crystal, theory, remark, separation energy [J m⁻²]
Σ5 (110)/(7-10)[001] asymmetric tilt grain boundary in bcc Fe, r2SCAN meta-GGA, not checked against measurements; r2SCAN probably overstates its magnetism, 3.48